Computed values

When Fd-3m YPt2(110) on Cmc21 ZrGeTe4(010) is calculated with r²SCAN+rVV10, the minimum distance across the interface d_min is 2.55 Å and the interfacial dipole is 0.124 eV.